Compound & Case & Functional & Remark & Reorganization energy in charge state +3, from the optimized geometry of charge state +2 [eV] & Electron–phonon coupling strength (Huang–Rhys factor) in charge state +3, from the geometry of charge state +2 & Effective vibrational energy ħΩ of the charge +3 state along the +3/+2 configuration coordinate [meV] & Reorganization energy in charge state +2, from the optimized geometry of charge state +3 [eV] & Electron–phonon coupling strength (Huang–Rhys factor) in charge state +2, from the geometry of charge state +3 & Effective vibrational energy ħΩ of the charge +2 state along the +3/+2 configuration coordinate [meV] \\
\hline
baddeleyite-type HfO2 & Mo at an interstitial site, M_tot = 1 μ_B at q = +3, M_tot = 2 μ_B at q = +2, metastable state at q = +2 & DD-r2SCAN & a lower electronic state was found; such values missed their lab check & 1.44 & 44 & 29 & 1.45 & 61 & 20 \\